Simulation summary

Sr7CaMn5Ti3O24 in Cm by hybrid DFT (HSE06) => theoretical band gap 1.8 eV
FrNb(AsO4)2 in C2/m by hybrid DFT (HSE06) => theoretical band gap 4.2 eV
SrCu2SeS in Cmcm by hybrid DFT (HSE06) => theoretical band gap 0.2 eV
Ba2HgSb2 in Cmc21 by r2SCAN+rVV10 => theoretical band gap 0.3 eV